Simulation summary

| Formula | System | Functional | Remark | Result |
|---|---|---|---|---|
| gaseous SnHBr3 | name: tribromohydridotin | ωB97M-V//ωB97X-D3(BJ) | - | ΔE_relax (cation, neutral geometry → cation geometry) -0.81 eV; ΔE for anion relaxation from the neutral equilibrium structure -1.28 eV |
| amorphous phase of InGaZnO4 (3 K/ps quench) | O atom (neighbours Ga at 1.85 Å (which has 4 O), In at 2.14 Å (4 O), Zn at 2.17 Å (4 O), Zn at 2.48 Å (5 O); 1.66 Å from the defect) at an O vacancy (charge +1; the missing O was bonded to 1 In, 1 Ga and 1 Zn; nearest metals In at 1.8 Å, Ga at 2.2 Å, Zn at 2.2 Å, Zn at 2.8 Å and Ga at 3.0 Å) | LAK on r²SCAN geometries | not checked against measurements; a learned potential made the glass; it may ionize in a larger cell; this form is never the stable one in HSE06 | ¹⁷O isotropic hyperfine coupling constant -79.0 MHz; smallest-magnitude ¹⁷O A-tensor principal component -67.0 MHz; principal ¹⁷O HFCC (middle in magnitude) -68.0 MHz; principal value of A(¹⁷O) with the largest magnitude -102 MHz |
| amorphous In-Ga-Zn oxide (In:Ga:Zn = 1:3:2) | O atom (bonded to 2 Ga and 1 Zn at 1.82 to 2.00 Å) (the lower in coupling of 2 such), defect-free, quenched sample 7 | r²SCAN with semicore states | such values missed their lab check; a learned potential made the glass | ¹⁷O QCC (C_Q) 5.44 MHz |
| amorphous In-Ga-Zn oxide (In:Ga:Zn = 2:2:1) | O atom (bonded to 1 In, 1 Ga and 1 Zn; 3.54 Å from the defect) at interstitial H (charge +1; as a hydroxyl; nearest metals Ga at 2.4 Å, Ga at 2.4 Å, In at 2.9 Å, In at 3.1 Å and Ga at 3.1 Å) | r2SCAN | such values missed their lab check; a learned potential made the glass | ¹⁷O QCC (C_Q) 5.61 MHz; electric field gradient asymmetry parameter 0.87 |